Calculated properties

Calculations on CsTmS2 (P6_3/mmc) with DFT-PBEsol yield an energy to lift an f electron into the empty bands, in the Hubbard-I limit of 5.9 eV.
With DFT-PBEsol, we obtain for Li2CeBr2Cl4 (C2/m) an energy to lift an f electron into the empty bands, in the Hubbard-I limit of 0.1 eV.
Calculations on CaNd3ON3 (P4/mmm) with DFT-PBEsol yield an energy to lift an f electron into the empty bands, in the Hubbard-I limit of 4.7 eV.